First-principles data

Task: estimate the r2SCAN+rVV10 result for Tl2IrBr2F4 in C2/m.
Answer: 4p orbital population per Br atom (occupied states) 5.2, Br 4p-band center vs. VBM (occupied states) -2.53 eV, 2p orbital population per F atom (occupied states) 5.5 and F 2p-band center vs. VBM (occupied states) -4.69 eV

Task: estimate the r2SCAN+rVV10 result for C24H30N2O6 in P1, no. 1.
Answer: 2p orbital population per C atom (occupied states) 2.7, C 2p-band center vs. VBM (occupied states) -5.08 eV, 1s orbital population per H atom (occupied states) 0.7, H 1s-band center vs. VBM (occupied states) -5.38 eV, 2p orbital population per O atom (occupied states) 4.4 and O 2p-band center vs. VBM (occupied states) -4.02 eV

Q: What does r2SCAN meta-GGA give for RhMoTaTi in F-43m, no. 216?
A: The 4d orbital population per Rh atom (occupied states) is 8.1 and the normalized first moment of the occupied Rh 4d projected density of states about E_F is -3.82 eV.

Task: estimate the r2SCAN+rVV10 result for Ag2As2Se5 in C2/m.
Answer: 4d orbital population per Ag atom (occupied states) 9.7, normalized first moment of the occupied Ag 4d projected density of states about E_F -4.34 eV, 4s orbital population per As atom (occupied states) 1.8, normalized first moment of the occupied As 4s projected density of states about E_F -10.95 eV, 4p orbital population per As atom (occupied states) 2.9 and 4p orbital population per Se atom (occupied states) 4.4

Q: What does r2SCAN meta-GGA give for GaSc6S5 in C2/m, no. 12?
A: The 3d orbital population per Sc atom (occupied states) is 1.9, the normalized first moment of the occupied Sc 3d projected density of states about E_F is -3.33 eV, the 4s orbital population per Ga atom (occupied states) is 1.3, the normalized first moment of the occupied Ga 4s projected density of states about E_F is -6.64 eV, the 4p orbital population per Ga atom (occupied states) is 2.7 and the normalized first moment of the occupied Ga 4p projected density of states about E_F is -1.76 eV.

Task: estimate the r2SCAN+rVV10 result for C4H12F3FeN2O4S in P-1.
Answer: 2p orbital population per C atom (occupied states) 2.9, C 2p-band center vs. VBM (occupied states) -4.90 eV, 2p orbital population per O atom (occupied states) 4.9, O 2p-band center vs. VBM (occupied states) -2.82 eV, 3p orbital population per S atom (occupied states) 1.2 and S 3p-band center vs. VBM (occupied states) -6.02 eV

Q: What does r2SCAN meta-GGA give for GaNiY2 in P21/m, no. 11?
A: The 4p orbital population per Ga atom (occupied states) is 2.5 and the normalized first moment of the occupied Ga 4p projected density of states about E_F is -1.83 eV.

Task: estimate the r2SCAN+rVV10 result for C3H8N2O6Zn in P212121, no. 19.
Answer: 2p orbital population per C atom (occupied states) 1.9, C 2p-band center vs. VBM (occupied states) -6.30 eV, 2p orbital population per O atom (occupied states) 4.8 and O 2p-band center vs. VBM (occupied states) -3.51 eV

Task: estimate the r2SCAN meta-GGA result for InTl3F6 in Fm-3m, no. 225.
Answer: 5p orbital population per In atom (occupied states) 0.6, In 5p-band center vs. VBM (occupied states) -4.49 eV, 2p orbital population per F atom (occupied states) 5.6 and F 2p-band center vs. VBM (occupied states) -3.26 eV

Task: estimate the r2SCAN meta-GGA result for GaAuMg4 in R-3m, no. 166.
Answer: 5d orbital population per Au atom (occupied states) 9.8, normalized first moment of the occupied Au 5d projected density of states about E_F -5.09 eV, 4s orbital population per Ga atom (occupied states) 1.7, normalized first moment of the occupied Ga 4s projected density of states about E_F -6.29 eV, 4p orbital population per Ga atom (occupied states) 3.9 and normalized first moment of the occupied Ga 4p projected density of states about E_F -1.84 eV

Q: What does r2SCAN meta-GGA give for Zr4InC2S in P-6m2?
A: The 4d orbital population per Zr atom (occupied states) is 2.9, the normalized first moment of the occupied Zr 4d projected density of states about E_F is -2.92 eV, the 5s orbital population per In atom (occupied states) is 1.2, the normalized first moment of the occupied In 5s projected density of states about E_F is -5.17 eV, the 5p orbital population per In atom (occupied states) is 2.2 and the normalized first moment of the occupied In 5p projected density of states about E_F is -2.13 eV.

Q: What does r2SCAN meta-GGA give for Fe2Y2B2CN in P4mm, no. 99?
A: The 2p orbital population per C atom (occupied states) is 3.3, the normalized first moment of the occupied C 2p projected density of states about E_F is -2.93 eV, the 2p orbital population per N atom (occupied states) is 4.1 and the normalized first moment of the occupied N 2p projected density of states about E_F is -4.55 eV.